PET-OMat-S (machine-learned potential) gives Li5ZrP3 (space group C2/c) a cell volume per atom of 18 Å3/atom.
LDA predicts that Zr (space group Ibam) has an electronic density of states near the Fermi level (within about 0.2 eV) of 1.103 states/eV per atom.
PBE predicts that Tl2ZnHfS4 (space group C2/m) has a reciprocal of the direction-averaged inverse hole effective mass of 0.601 m_0.
PET-OMat-S (machine-learned potential) gives Ge₃Hf₃N₈ (space group Pm) a ΔEf of -0.8 eV per atom.
SevenNet-0 (machine-learned potential) predicts that BaHf₂O₆Sn (space group Pmm2) has a bulk modulus K of 131 GPa.
SevenNet-0 (machine-learned potential) gives PtTaTe₄ (space group P2/m) (remark: doubtful: it includes the strain energy of another functional's geometry) a ΔEf of -0.3 eV per atom.
PBE+U predicts that F₅Li₅Ni₂O₂ (space group I4/mmm) has a largest local spin magnetic moment μ_spin of 1.750 μB.
rigid-ion Morse (force field) predicts that O₃SnZn (space group R32) (ε_biax = +2% in the (0001) plane) has a cell volume per atom of 11 Å3/atom.
CHGNet 0.3.0 (machine-learned potential) gives CuGaNiPd (space group F-43m) (under 5 GPa) a cell volume per atom of 13 Å3/atom.
WC predicts that AgAl₃Co₂ (space group Cm) (under 1.5 GPa) has an electronic density of states near the Fermi level (within about 0.2 eV) of 0.545 states/eV per atom.
PBE+D3(BJ) predicts that cubic AlLaO₃ (+3% axial strain in the [110] direction) has a theoretical direct gap Eg,dir of 3.140 eV. Experimentally, unstrained AlLaO3 (perovskite, R-3c) has a band gap of 5.6 eV.
PBEsol+D3 predicts that Zn2SeTe (space group P3m1) (+2% biaxial strain in the (0001) plane) has a theoretical Eg of 0.6 eV. Experiment gives unstrained ZnSe0.5Te0.5 (alloy, F-43m) a band gap of 2.12 eV.
CHGNet 0.3.0 (machine-learned potential) gives CdO₃Zn₂ (space group Cm) a cell volume per atom of 14 Å3/atom.
PBEsol predicts that Zr3Si3N8 (space group R3) (-4.5% biaxial strain in the (0001) plane) has an electron effective mass m* of 1.52 m_0.
PBEsol gives marcasite-type As₂Ru (space group Pnnm) a Debye temperature from elastic wave velocities of 478.7 K.
PBE+D3(BJ) predicts that Ga₂In₆S₃Se₅ (space group P3m1) (-1.5% axial strain in the [1-100] direction) has a reciprocal of the direction-averaged inverse hole effective mass of 0.205 m_0, a strain energy Es of 1.233 meV atom⁻¹ and an applied uniaxial stress (σ > 0 for tension) of -0.946 GPa.